First-principles data

| compound | symmetry | case | theory | remark | result |
|---|---|---|---|---|---|
| RbLiHgF6 | No. 149 | (11-20) slab, film 8.1 angstroms in thickness | r²SCAN | doubtful: the smearing may have much effect on the result | electron affinity 7.8 eV |
| FeSO4 | Pmn21 | (100) surface, 11.9 Å film | HISS | not the ground state | electron affinity 2.5 eV |
| Sr2Pt3Al4Ge | No. 115 | zinc atom occupying a germanium lattice site, substitution level 1/4 | GGA-PBEsol | - | density of states within about 0.4 eV of the Fermi level 0.495 states/eV per atom |
| SnGeSeTe | No. 160 | (010) slab, film 6.3 angstroms in thickness | HSE06 | - | calculated band gap 0.6 eV |
| In5Al | No. 69 | - | GGA-PBEsol | - | density of states within about 0.4 eV of the Fermi level 0.434 states/eV per atom |
| Li2O | Fm-3m | Mn substituting for Li, 1 in 32 | LDA+U | - | largest spin moment on one atom 4.145 μB |
| In3GaTeSe3 | No. 6 | two-dimensional crystal, 1 ML | r2SCAN+rVV10 | doubtful: it includes the strain energy of another functional's geometry | formation energy -0.5 eV/atom |
| Si2Te2I | No. 2 | two-dimensional crystal, 2-layer | HSE06+D3 | - | calculated smallest direct gap 2.553 eV |
| KNa2YCl6 | No. 146 | tellurium atom occupying a chlorine lattice site (site 1 of 2), substitution level 1/18 | r2SCAN+D3(BJ)-ATM | doubtful: it includes the strain energy of another functional's geometry | substitution energy 3.6 eV |
| BaMgPtGe2 | No. 119 | (100) slab, film 6.6 angstroms in thickness | HSE03 | - | work function 3.4 eV |
| BaPd2Al | No. 59 | (100) slab, film 8.6 angstroms in thickness | SevenNet-l3i5 (machine-learned potential) | - | surface energy 0.6 J/m2 |
| SrIr2SnSb | No. 129 | (100) slab, film 6.6 angstroms in thickness | HSE06 | - | density of states within about 0.2 eV of the Fermi level 0.423 states/eV per atom |
| IrPtSi | No. 129 | - | SOGGA11 | - | volume 15 Å³/atom |
| In4GaP4Sb | No. 44 | (010) slab, film 4.2 angstroms in thickness | GGA-PBEsol | - | ionization energy 4.6 eV |
| ScTi3In3 | P63/m | (0001) surface, 4.7 Å film | HSE06 | doubtful: it includes the strain energy of another functional's geometry | surface energy 1.2 J/m2 |
| Eu2PBr | No. 166 | - | GGA-PBEsol | - | density of states within about 0.4 eV of the Fermi level 3.315 states/eV per atom; spin polarisation near the Fermi level 96.45 %; largest spin moment on one atom 6.561 μB |
| Ni3Sn-type Ti3In | - | yttrium atom occupying an indium lattice site, substitution level 1/6 | r²SCAN | - | lattice constant a 5.955 Å; lattice constant c 4.794 Å; mean distance from the doped site to its 12 nearest neighbours 3.018 Å; change in volume per atom 2.236 % |
| FeZn | P4/mmm | - | r2SCAN+rVV10 | - | density of states within about 0.2 eV of the Fermi level 0.396 states/eV per atom; mean Fermi velocity 5.938 10⁵ m/s; spin polarisation near the Fermi level -36.30 %; largest spin moment on one atom 2.743 μB |
| Pb4SnSe4Te | No. 166 | - | GGA-PBEsol | - | shear modulus (Hill average) 29.16 GPa; Young's modulus (Hill average) 73.64 GPa; elastic constant C11 89.11 GPa; elastic constant C12 25.58 GPa; elastic constant C13 40.83 GPa; elastic constant C33 73.17 GPa |
| RaSr2F6 | No. 139 | neutral interstitial hydrogen, 36-site supercell | r²SCAN | doubtful | largest spin moment on one atom 0.834 μB |
| γ-Ni | - | substitutional chromium, substitution level 1/27 | HSE06 | doubtful: the cells may be in different spin or electronic states, so their differences needn't come from the stated change | density of states within about 0.4 eV of the Fermi level 0.286 states/eV per atom; spin polarisation near the Fermi level -11.23 %; net spin moment of the cell 26.37 μB; largest spin moment on one atom 3.227 μB |
| Nb2Ru3Al | P4/mmm | - | r2SCAN+D3(BJ)+SOC | - | formation energy -0.5 eV/atom |
| Fe6AlGaSi4 | P6/mmm | - | LDA | - | volume 13 Å³/atom |
| PdAgO2 | No. 10 | - | r2SCAN-L | doubtful: the gap is so narrow that the bands may be crossed or inverted | calculated band gap 0.1 eV |